1. Ge DB with Ge_2O backbonding near the SiO2/Ge(001) interface, 0.6 Å into the Ge from interface 1, total charge 0, reaction: Ge• + H2 → Ge-H + H: LC-ωPBE (remark: one path at one site in one model; not checked against measurements) reaction energy ΔE_r with non-interacting reactants and non-interacting products 1.15 eV
2. monoclinic HfO2 [P21/c, no. 14], Zr atom occupying a Hf lattice site complexed with a Ta atom occupying a Hf lattice site, charge -1, spin 1, about C1 symmetry, nucleus: O with 1 Zr at 2.15 Å, 2 Hf at 2.15 to 2.23 Å and 1 Ta at 2.20 Å, 2.2 Å from the atom with the most spin: DD-PBE0 on HSE06 geometries isotropic hyperfine interaction with the oxygen-17 nucleus 1.98 MHz, electron–nuclear dipolar coupling constant T for ¹⁷O (A∥ = A_iso + 2T) -2.27 MHz, C_Q(¹⁷O) -0.99 MHz, integrated spin magnetization in the atom's Voronoi volume 0.084 electrons
3. substitutional Ir on one Si site 0.5 Å below the Si-terminated (112) surface of tetragonal WSi2: rev-vdW-DF2 (remark: this method missed its lab check on pure metals) substitutional energy of Ir at the Si site (μ_Ir and μ_Si from the pure solids) 0.15 eV, ΔE_seg (this site minus the equivalent site at 4.4 Å depth) -2.14 eV
4. single F atom inserted into amorphous TaC, one supercell, rate-limiting saddle of the lowest-barrier percolating path, Ta at 1.97 and 2.12 Å and C at 2.15 Å nearby, without ZPE: RPBE on rescaled r²SCAN geometries (remark: not checked against measurements; a site's energy may be too low, if the glass itself settled; a most stable site has a host atom moved to another place, and a lower one may have been missed; an unconverged hop may be higher; for H in metallic glasses such barriers are mostly above the measured ones; a learned potential made the glass) E_a,diff 3.43 eV
5. cubic intermetallic Al3Sc [Pm-3m, no. 221], L1_2, strain applied along the (111) plane normal, no lateral relaxation: r2SCAN meta-GGA tensile stress (true) at 18% extension 16.1 GPa, tensile stress (true) at 21% extension 16.1 GPa, tensile stress (true) at 24% extension 15.7 GPa
6. amorphous In-Ga-Zn oxide (In:Ga:Zn = 1:3:6), Ga atom (bonded to 5 O; 3.02 Å from the defect) at an O vacancy holding one H (charge -1; as H on metal; the missing O was bonded to 3 In and 1 Zn; nearest metals In at 2.1 Å, Zn at 2.3 Å, In at 2.4 Å, In at 2.4 Å and In at 3.1 Å): LAK on r²SCAN geometries (remark: such values missed their lab check; a learned potential made the glass; it may ionize in a larger cell; metals trap two of the electrons, and in HSE06 such forms are almost never as stable as charge +1) ⁷¹Ga quadrupolar coupling constant C_Q 18.2 MHz
7. hydroxylated (101) face of α-cristobalite SiO2 with 4.9 OH nm⁻² present as single silanols, band of the antisymmetric C-H stretch of CH2 bonded to two C (2 modes per cell) at the reacting site after the step O-H* + SiMe3(NC4H8) → O-SiMe2(NC4H8)* + CH4, cell area 1.6 nm²: DFT (PBEsol) (remark: not checked against measurements; the product may have lower forms) per-cell infrared absorption intensity for light polarized normal to the surface 12 km/mol
8. amorphous In-Ga-Zn oxide (In:Ga:Zn = 3:1:1), Ga atom (bonded to 4 O; 3.25 Å from the defect) at an O vacancy with one H 2.2 Å away (charge -1; as H on metal; the missing O was bonded to 2 In and 1 Zn; the metals nearest to the vacant site are In at 1.6 Å, Zn at 1.7 Å, In at 2.4 Å, Ga at 3.3 Å and In at 3.5 Å): LAK on r²SCAN geometries (remark: such values missed their lab check; a learned potential made the glass; it may ionize in a larger cell; metals trap two of the electrons, and in HSE06 such forms are almost never as stable as charge +1; the sign means little, as η is near 1) ⁷¹Ga quadrupolar coupling constant C_Q 22.1 MHz
9. Zn replacing Al near the interface of an amorphous Al2O3 layer on amorphous InGa3Zn2O8, a-Al2O3 side, 2.0 Å from interface 2, site with 4 O nearest neighbors: r2SCAN meta-GGA (remark: one site in one model; involves a charge at which the stack's own anions bond to each other; not converged with the cell's size; the same calculation in HSE06 missed its lab check) effective correlation energy U_eff at charge state 0 0.26 eV
10. a-InGaZnO (In:Ga:Zn = 5:1:6), 9 O atoms (those within 4 Å of the defect) at an O vacancy holding one H (charge +1; as H on metal; the missing O was bonded to 3 In and 1 Ga; nearest metals Ga at 1.7 Å, In at 2.4 Å, In at 2.4 Å, In at 2.8 Å and Zn at 3.5 Å): r2SCAN meta-GGA (remark: not checked against measurements; a learned potential made the glass; without the cell's charged background, about 0.2 eV higher per unit of positive charge) mean initial-state chemical shift in O 1s binding energy with respect to the same sites in the defect-free host 0.16 eV
11. product complex of the gas-phase protolysis YCp3 + HI → YCp2I + CpH, in the singlet electronic state: ωB97X-D3(BJ) ΔS(298 K, 1 bar) relative to separated reactants -118.6 J/(mol K), net Hirshfeld charge on the first reactant moiety 0.27 e
12. cubic ruthenium silicide RuSi [Pm-3m, no. 221], [111] tensile test at a constant confining pressure of 4 GPa, other stresses relaxed, stress and strain measured from the hydrostatically compressed state: RPBE (remark: past the first instability in r2SCAN) tensile stress (true) at 40% extension 20.1 GPa, tensile stress (true) at 42.5% extension 19.9 GPa
13. decomposition of surface-bound CH3CHNH to surface-bound CH3CNH and hydrogen adatom on Pt(111): optB88-vdW//rev-vdW-DF2 (remark: the same calculation in rev-vdW-DF2 missed its lab check) forward barrier E_a,fwd, referenced to the adsorbed reactant 0.70 eV, E_TS relative to the gas-phase reactant -0.72 eV
14. the reactant complex of the gas-phase addition MoO2(acac)2 + CH3OH → MoO(CH3O)(acac)2(OH), singlet; acac: acetylacetonate: ωB97X-D3(BJ) ΔS(298 K, 1 bar) relative to separated reactants -148.4 J/(mol K), net Hirshfeld charge on the first reactant moiety 0.06 e
15. elementary step Ti(CH3)Cl* ⟶ TiCl* + CH3* on Al3Ti(110) (Al termination) precovered with 5.7 Al(CH3)/nm², surface cell area 1.4 nm²: rev-vdW-DF2 (remark: the layer has a lower arrangement that the search missed; the saddle has no imaginary mode on a rigid slab; the search may have missed a lower arrangement of the layer) transition-state Ti–C bond length for the bond being broken 3.76 Å, transition-state net Bader charge of the adsorbate -0.57 e, ZPE difference between transition state and initial state -0.01 eV
16. monoclinic ZrO2, Nb atom occupying a Zr lattice site complexed with a Ge atom occupying a Zr lattice site, charge -2, spin 1/2, about C1 symmetry, nucleus: Zr with 7 O at 2.05 to 2.28 Å, 3.42 Å from the atom with the most spin: PBEsol on HSE06 geometries (remark: hardly checked against measurements for such a metal; the isotropic part lacks core polarization) b(⁹¹Zr) (axial hf coupling, A∥ = a + 2b) -0.65 MHz
17. the reaction SiH2I2* → SiHI2* + H* on Si-terminated IrSi(011) (axes b < a < c) precovered with 19.1 Ir per nm², 1.57 nm² cell: rev-vdW-DF2 (remark: this method missed its lab check on clean surfaces' barriers; the saddle has no imaginary mode on a rigid slab; the surface itself rearranges; the clean surface's value is doubtful) transition-state energy relative to that on the clean surface, both referenced to the gas phase -0.64 eV
18. one H sitting in an O vacancy of amorphous In-La oxide having In:La = 5:1, q = -1, H–In = 1.79 Å, nearest O at 2.31 Å from H: r2SCAN meta-GGA (remark: a learned potential made the glass; this method's wavenumbers just missed their lab check) highest harmonic wavenumber of H 1544 1/cm, Bader charge on H -0.46 e
19. Ti(CH3CH(CH3)O)4/SiH4/H2 thermal ALD of Ti5Si3 on Si/Ti-terminated Ti5Si3(0001), doses: 10 Pa for 2 s then 100 Pa for 10 s then 100 Pa for 10 s, with 5 s purges: a mean-field microkinetic model on r²SCAN+rVV10//rev-vdW-DF2 (worse than guessing on published processes) (remark: this model missed its lab check; the model has no sink for the precursor's carbon, so any that stays limits growth; no growth of Ti5Si3, with solid SiO2 favoured; that may be false, as this functional puts deposition too far uphill) net Si deposition per ALD cycle at 300 °C 0.00 atoms/nm², net Ti deposition per ALD cycle at 300 °C 0.00 atoms/nm², net Si deposition per ALD cycle at 400 °C 0.00 atoms/nm², net Ti deposition per ALD cycle at 400 °C 0.00 atoms/nm²
20. third transition state in the aqueous cleavage of the Ge-Si bond of GeH3-SiH3 (a cluster model of SiGe) by F⁻ with NH4⁺, 3 further explicit waters, etchant at 1 mol/L, its parts already together, direct path with no adduct; at this point: H transfer: ωB97M-V/SMD//B3LYP-D4 IAO charge on the central Ge atom 0.82 e, IAO charge on the leaving Si -0.08 e
21. fifth transition state in the aqueous cleavage of the Si-N bond of Si(NH2)2(OH)-N(SiH3)2 (a cluster model of silicon nitride) by HF with H3PO4, 3 further explicit waters, etchant at 1 mol/L, its parts already together, associative path; at this point: Si-O forms: B3LYP-D4/C-PCM Si–N(leaving group) distance 1.750 Å, imaginary frequency magnitude 43 1/cm, Si···O distance for the bond being formed 2.638 Å, entering group–reaction centre–leaving group angle 175 degrees
22. TiO2(101) (anatase, clean surface), surface Ti atom (bonded to 5 O, and to F of the adsorbate; 0.7 Å below the adsorbate-free surface's top heavy atom; one of 2 alike) beside intact adsorbed ClF3, surface concentration Γ = 0.86 nm⁻²: r²SCAN on r²SCAN+rVV10 geometries (remark: at best metastable, as a reacted form is lower) net Bader charge of the titanium atom in the ground state 2.30 e, Bader charge of Ti with the core hole (hole charge included) 2.10 e
23. the gas-phase ligand exchange Ni(Me-amd)2 + BH3 → NiH(Me-amd) + BH2N(C(CH3)(NCH3))(CH3), Me-amd: N,N'-dimethylacetamidinate: r²SCAN-D4 on a saddle from the learned potential OrbMol-v2 (remark: not checked against measurements; DFT didn't confirm this saddle) E(TS2) − E(separated reactants), triplet path, step 2 of 2 -56.7 kJ/mol
24. clean W(110) surface, one impact of a neutral 50 eV Ar atom, polar angle 30° from the surface normal, flight line 0.55 Å from W at the top and 0.63 Å from W 2.1 Å down from the top, slab temperature 0 K, depth = distance below the highest host atom, negative if above: r²SCAN molecular dynamics (remark: one trajectory, not a mean) potential energy change at 0.8 fs -0.03 eV, potential energy change at 5 fs 0.00 eV, potential energy change at 9.2 fs 0.17 eV, potential energy change at 13.4 fs 0.74 eV, potential energy change at 17.6 fs 3.15 eV, potential energy change at 22.2 fs 22.37 eV